DFT results

C replacing N (site 2 of 6) in In3GaAl2N6 [P1, #1] (1/12 substitution) was studied in MACE-MPA-0 (machine-learned potential), where its substitution energy equals 2.63 eV.
Nb2CP MAX phase was studied in rev-vdW-DF2, where its density of states within about 0.4 eV of the Fermi level equals 0.343 states/eV per atom.
layered hexagonal AlN [P63/mmc, #194] was studied in HSE06@PBE, where its calculated widest gap near the Fermi level equals 4.699 eV and its calculated gap between filled and empty levels equals 4.699 eV. Measurements on AlN (phase not stated) find a band gap of 6.2 eV (298 K, second group's measurement, ±0.1 eV, optical absorption).
Within MACE-MPA-0+D3(BJ) (machine-learned potential), MgHg2Zn3O6 [C2] is found to have a bulk modulus of 109 GPa.
Within PBEsol, AlCu [P4/mmm, #123] is found to have a lattice constant a of 2.793 Å, a lattice constant c of 3.353 Å, a density of 5.748 g/cm³, a mean distance to the nearest neighbour of 2.591 Å and a shortest distance between two atoms of 2.591 Å. In experiments on AlCu (η, C2/m), the density is 5.31 g/cm³.
KAlF4 [P4/mbm] was studied in PET-MAD-S 1.6 (machine-learned potential), where its formation energy equals -3.67 eV/atom.
ordered Si0.25Ge0.75 [P3m1, #156] was studied in PBEsol, where its calculated gap between filled and empty levels equals 0.000 eV.
A neutral O vacancy (site 1 of 4) in ordered Ba0.5Sr0.5TiO3 [P4mm, #99] (30 atoms/cell) was studied in PBE, where its mean outward shift of the defect site's first shell of neighbours equals 0.135 Å and its largest shift of a host atom equals 0.158 Å.
the zinc-blende BP (110) surface [F-43m, #216] (16.0 Å thick) was studied in r²SCAN, where its surface energy equals 2.10 J/m2.
A sheet of Sn2SSe was studied in HSE06 (remark: doubtful: the step to a band edge, which was taken from another method's bands, may not hold here), where its ionization energy equals 4.51 eV.
Within r²SCAN, the ordered PtGe0.5Si0.5 (100) surface [Pmma, #51] (7.4 Å thick) is found to have a calculated band gap of 0.00 eV.
Within LDA, a neutral Ni-on-Ge antisite in Ni6GeSi [P4/mmm] (32-atom cell, from the pure elements) (remark: doubtful: it includes the strain energy of another functional's geometry) is found to have a formation energy of 2.12 eV.